Calculations on the splitting of surface-bound HCHO into surface-bound CH2 and O on the iridium (111) surface already carrying 1.9 cyclopentadienyl ligands per square nanometer (supercell area of 1.61 nm²) with rev-vdW-DF2 (remark: not checked against measurements; an adsorbed state may be short-lived; the layer has a lower arrangement that the search missed) yield a ΔE of reaction with adsorbates at infinite separation of -0.13 eV.